monoclinic Ta2O5(100) covered by hexagonal YSi2(10-11) / r2SCAN+rVV10 with HSE06 band edges (remark: this method failed a lab check: a barrier's change between two metals on one substrate) / n-type Schottky barrier 0.31 eV / p-type Schottky barrier 4.37 eV